Compound  Space group  Case  Functional  Remark  Result
Ni2InGe  Fm-3m  -  DFT-r2SCAN  doubtful: the cell is unstable against strain in DFT  elastic stiffness c11 169.2 GPa; elastic stiffness c12 128.2 GPa; elastic stiffness c44 -32.03 GPa
BeAl  P$\bar{6}$m2  at a pressure of 6 GPa  revPBE  -  calculated E$_{gap}$ 0.00 eV
LaScB$_{2}$S$_{6}$  R$\bar{3}$  -  PET-OMat-S+D3(BJ) (machine-learned potential)  -  ΔE$_{f}$ -1.25 eV/atom
AlB4N5  R3m  +2% biaxial strain in the (10-10) plane, other dimensions held  DFT-PBEsol  -  m$_{h}$* (harmonic average over directions) 0.931 m_0; energy relative to the unstrained structure 13.64 meV atom⁻¹; direction-averaged in-plane stress σ$_{ip}$ (positive for tension) 15.93 GPa